Calculated properties

We ran HSE06 on Cd3S2Te(11-20) surface [P3m1] (6.4-Å-thick slab) and found that its E_vac − E_VBM is 6.11 eV.
When a slab model of the (10-10) surface of SnTi2 (thickness ≈ 8 Å, Pb substituted for the outermost Sn) is calculated with PBEsol, the mean nearest-neighbor separation is 2.692 Å, the thickness t measured between outermost atomic centres is 7.363 Å and the distance from a substituted site to the nearest host atom in the film is 2.806 Å.
When LaPd5 [Cmmm] is calculated with MS1, the calculated E_gap is 0.00 eV.
We ran HISS on Te_{Se} in Sc5Se4 [I4/m] (on 1 of 12 sublattice sites) and found that its electronic density of states near the Fermi level (within about 0.4 eV) is 0.619 states/eV per atom.